Within HSE06 on r2SCAN geometries, cadmium-doped InAlP2 (P-4m2) containing 6.8×10²⁰ cm⁻³ of substitutional Cd_Al (6.25% of that sublattice) (ordered alloy, periodically repeated neutral dopants, lattice constants fixed at the undoped r2SCAN values, no SOC) (remark: this method missed its lab check) is found to have a hole optical effective mass along c from the rigid bands of the pristine host at equal carrier density of 0.710 m₀ and a m_opt,⊥c of the pristine host under rigid-band hole doping to the same carrier concentration of 0.606 m₀.